compound; space group; system; theory; remark; result
Mo3Sn; Pm-3n; on the lattice of Mo3Al; DFT-r2SCAN; -; D(E) averaged from about 0.2 eV below to about 0.2 eV above EF 0.520 states/eV per atom
In₃BN₂P₂; P-4m2; -; rev-vdW-DF2; -; D(E) averaged from about 0.2 eV below to about 0.2 eV above EF 0.127 states/eV per atom
hcp Al; -; uniaxial [0001] strain of +0.8%; vdW-DF2; -; "D(E) averaged from about 0.2 eV below to about 0.2 eV above EF 0.428 states/eV per atom; mean magnitude of the group velocity on the Fermi surface 15.33 10⁵ m/s; strain-induced change in total energy 0.170 meV/atom; uniaxial stress (+ tensile, − compressive) 0.513 GPa"
In7Sn2; P-31m; +1.6% biaxial strain in the (11-20) plane, other dimensions held; OFR2; doubtful; D(E) averaged from about 0.2 eV below to about 0.2 eV above EF 0.456 states/eV per atom
Sc₃Se₂S; Immm; uniaxial [001] strain of +2%; HSE12s; -; "D(E) averaged from about 0.2 eV below to about 0.2 eV above EF 0.426 states/eV per atom; strain-induced change in total energy 2.354 meV/atom; uniaxial stress (+ tensile, − compressive) 1.927 GPa"
Ta₃Ga₂; P4/mbm; -; DFT (LDA); -; D(E) averaged from about 0.2 eV below to about 0.2 eV above EF 0.319 states/eV per atom
Ba₂AuIn₃; Cm; -; MS0; -; D(E) averaged from about 0.2 eV below to about 0.2 eV above EF 0.706 states/eV per atom
Ga4NP2Bi; Pmm2; -; WC; -; D(E) averaged from about 0.2 eV below to about 0.2 eV above EF 0.231 states/eV per atom
In₄GeS₃; I4/mmm; uniaxial [100] strain of -1%; r2SCAN+rVV10; -; D(E) averaged from about 0.2 eV below to about 0.2 eV above EF 0.249 states/eV per atom
ordered GaP₀.₅Sb₀.₅; R3m; uniaxial [0001] strain of -1.2%; DFT-r2SCAN; -; "D(E) averaged from about 0.2 eV below to about 0.2 eV above EF 0.019 states/eV per atom; strain-induced change in total energy 1.471 meV/atom; uniaxial stress (+ tensile, − compressive) -1.608 GPa"
La₂Y₂PSbBi₂; P2/m; -1.2% (100) biaxial strain; r2SCAN+SOC; -; D(E) averaged from about 0.2 eV below to about 0.2 eV above EF 0.150 states/eV per atom
SrLuZn₂Ga₂; P-3m1; -; DFT-PBEsol; -; "D(E) averaged from about 0.2 eV below to about 0.2 eV above EF 0.404 states/eV per atom; GH 43.35 GPa; polycrystalline Young's modulus (Hill) 104.7 GPa; C11 149.1 GPa; C12 28.82 GPa; C13 29.07 GPa"
Pt₂AuZn₃; P4/mmm; at a pressure of 3 GPa; HISS; -; D(E) averaged from about 0.2 eV below to about 0.2 eV above EF 0.188 states/eV per atom
Hf₂ZrS₄Te₂; P3m1; -; DFT (LDA); -; D(E) averaged from about 0.2 eV below to about 0.2 eV above EF 0.272 states/eV per atom
Mo₃B₄; Immm; -; r2SCAN+D3(BJ)-ATM; -; D(E) averaged from about 0.2 eV below to about 0.2 eV above EF 0.406 states/eV per atom
Ca₂CoO₃; P-3m1; at the lattice parameters of Ca₂MnO₃; DFT-r2SCAN; doubtful: the run may have ended in a false, metastable or unconverged electronic or spin state; "D(E) averaged from about 0.2 eV below to about 0.2 eV above EF 0.868 states/eV per atom; spin polarisation in the vicinity of the Fermi level -100 %"